trigonal Sr₆N₃HCl₂ (#164) by r2SCAN shifted to the HSE06 gap => refractive index at long wavelengths 2.10, electronic permittivity 4.40, refractive index at 589 nm 2.22, birefringence at long wavelengths 0.024, birefringence at 589 nm 0.037, Abbe number 9.8
monoclinic HfF₄·3H₂O (#14) by r2SCAN+rVV10 => volume 9.0 Å³ per atom
rhombohedral Al₃Mg₂ (#166) by r2SCAN => colour CIELAB (L*) 95, colour CIELAB (a*) 0.00, colour CIELAB (b*) -2, colour CIELAB (C*) 2
hexagonal Ga₅InSr₃Ba₂ (#187) by r2SCAN => electrons per atom (filled shells, Ga 4s) 1.3, band centre from the Fermi level (filled shells, Ga 4s) -5.97 eV, electrons per atom (filled shells, Ga 4p) 2.5, band centre from the Fermi level (filled shells, Ga 4p) -2.50 eV
monoclinic MnNaCs₂F₆ (#12) by HSE06 => calculated least direct gap 3.48 eV
monoclinic Fr₃PuO₄(OH)₂·3H₂O (#15) by r2SCAN+U => energy of formation -1.59 eV per atom
RbKRhF6 (P3m1) by r2SCAN shifted to the HSE06 gap => refractive index at 589 nm (across c) 1.70, refractive index at 589 nm (along c) 1.62
orthorhombic VPaO₄ (#65) by r2SCAN shifted to the HSE06 gap => refractive index at long wavelengths 2.14, electronic permittivity 4.59, refractive index at 589 nm 2.21, birefringence at long wavelengths 0.027, birefringence at 589 nm 0.020, onset of direct absorption at 1 per μm 2.87 eV
tetragonal Hg₅Mn₂ (#127) by r2SCAN => mean Bader charge (Mn) 0.78 e, mean Bader charge (Hg) -0.31 e
tetragonal Ga₂SiS (#122) by GW (G0W0 from r2SCAN) => calculated band gap 2.28 eV
orthorhombic BeBr₂·H₂O (#36) by r2SCAN+rVV10 => nearest neighbours (O–H) 1.02 Å, nearest neighbours (Be–O) 1.70 Å, nearest neighbours (Be–Br) 2.11 Å
triclinic InPbF₄ (#2) by r2SCAN => electrons per atom (filled shells, Pb 6s) 1.9, band centre from the valence band top (filled shells, Pb 6s) -5.96 eV, electrons per atom (filled shells, Pb 6p) 0.7, band centre from the valence band top (filled shells, Pb 6p) -4.51 eV, electrons per atom (filled shells, In 5s) 1.1, band centre from the valence band top (filled shells, In 5s) -2.03 eV
tetragonal GaPdRhTi (#119) by r2SCAN => field gradient Vzz (Pd) -0.52 ×10²¹ V/m², field gradient's asymmetry (Pd) 0.00, quadrupole coupling size (Pd) 8.27 MHz, highest NQR line (Pd) 2.48 MHz, field gradient Vzz (Ga) 0.62 ×10²¹ V/m², field gradient's asymmetry (Ga) 0.00
trigonal HgSb₄Se₇ (#164) by HSE06 => calculated band gap 0.33 eV
tetragonal AlRhMg₂ (#99) by r2SCAN => states at the Fermi level 0.35 per eV per atom
tetragonal BiPd₂Ti (#123) by r2SCAN => shear modulus 27.1 GPa, Young's modulus 75.6 GPa, Poisson ratio 0.39, density 10.6 g/cm³, hydrostatic bulk modulus 111 GPa, universal anisotropy index 2.3
orthorhombic FeGdON (#29) by r2SCAN => mean Bader basin volume (Gd) 15.7 Å³, mean Bader basin volume (Fe) 14.3 Å³, mean Bader basin volume (O) 13.9 Å³, mean Bader basin volume (N) 14.7 Å³
orthorhombic Zn₄Au₄Mg₃ (#71) by r2SCAN => permittivity at 633 nm (ε1) -24, permittivity at 633 nm (ε2) 16
ScHf2NbCo8 (R3m) by r2SCAN => plasma frequency 2.60 eV, rms Fermi velocity 2.24 ×10⁵ m/s, resistivity times mean free path 17.9 ×10⁻¹⁶ Ω m², lowest plasma frequency 2.52 eV, highest plasma frequency 2.65 eV, resistivity times mean free path along best axis 17.2 ×10⁻¹⁶ Ω m²
YIr2GaSi (P4/nmm) by r2SCAN => permittivity at 633 nm (ε1) 1.5, permittivity at 633 nm (ε2) 18
Y2Pt3AgAl4 (P-4m2) by r2SCAN => unscreened plasma energy of free electrons 4.71 eV, least unscreened plasma energy over polarisations 3.09 eV, lowest plasmon 14.72 eV, plasmonic quality −ε1/ε2 at 633 nm 0.73, sunlight absorbed by an opaque piece 34 %, daylight through a 10 nm film 36 %
tetragonal ZnNi₂Ge (#123) by r2SCAN => field gradient Vzz (Ni) -3.49 ×10²¹ V/m², field gradient's asymmetry (Ni) 0.13, quadrupole coupling size (Ni) 13.7 MHz, highest NQR line (Ni) 6.85 MHz, field gradient Vzz (Zn) -2.88 ×10²¹ V/m², field gradient's asymmetry (Zn) 0.00
Cs12O3Cl5 (P-62m) by r2SCAN+rVV10 => volume 37.8 Å³ per atom
monoclinic ZrAg₂F₆ (#14) by r2SCAN => mean Bader charge (Ag) 0.82 e, mean Bader charge (Zr) 2.87 e, mean Bader charge (F) -0.75 e
β-BiCsS₂ (#14) by r2SCAN+rVV10 shifted to the HSE06 gap => refractive index at long wavelengths 2.42, electronic permittivity 5.87, refractive index at 589 nm 2.65, birefringence at long wavelengths 0.240, birefringence at 589 nm 0.333, onset of direct absorption at 1 per μm 2.63 eV
monoclinic SnZn₂Au₈ (#12) by r2SCAN => volume 17.6 Å³ per atom
hexagonal Bi₂RuSc₃Y₃ (#189) by r2SCAN+rVV10 => log moment slope with log volume 4.78, hydrostatic bulk modulus 72.0 GPa
MgRu2O8 (P1) by r2SCAN+rVV10 => mean Bader charge (Mg) 1.77 e, mean Bader charge (Ru) 2.31 e, mean Bader charge (O) -0.80 e
tetragonal Rh₃Hf₂Ca (#123) by r2SCAN => states at the Fermi level 0.51 per eV per atom
Ti3Fe2Ga (P4/mmm) by r2SCAN => wavelength (dip in reflectance) 420 nm, reflectance (dip in reflectance) 49 %
tetragonal MnCrV₂ (#123) by r2SCAN => absorption of a small sphere in water (400 to 700 nm) 7.5 μm²/μm³, absorption of a small sphere in water (700 to 1350 nm) 5.6 μm²/μm³
orthorhombic PuInO₄ (#65) by r2SCAN+U => electrons per atom (filled shells, In 5s) 0.5, band centre from the valence band top (filled shells, In 5s) -5.43 eV, electrons per atom (filled shells, In 5p) 0.7, band centre from the valence band top (filled shells, In 5p) -3.68 eV, electrons per atom (filled shells, Pu 6d) 1.5, band centre from the valence band top (filled shells, Pu 6d) -3.45 eV